KCrF4 [P4/mmm] / DFT (PBE) / net magnetisation μ0M calculated with the PBE functional: 0.00 T
RbReF5 [P4/mmm] / DFT (PBE) / net magnetisation μ0M calculated with the PBE functional: 0.00 T